DFT results

MoP4 (001) (C2/c, monoclinic), film thickness 5.4 Å / DFT (PBE) / density of states within about 0.2 eV of the Fermi level: 0.429 states/eV per atom